Task: estimate the PET-OMATPES, in a cluster expansion on structures that the potential relaxed and DFT didn't result for orthorhombic RhMo5V6 (Immm, no. 71) (pair: Mo V) (remark: or higher).
Answer: temperature for complete loss of chemical long-range order from an MLIP cluster expansion (CE) 4000 K

Q: What does PET-MAD, in a cluster expansion on structures that the potential relaxed and DFT didn't give for orthorhombic HgLi2GeO4 (Pmn21, no. 31) (pair: Hg Li) (remark: or higher)?
A: The temperature for complete loss of chemical long-range order from an MLIP cluster expansion (CE) is 4000 K.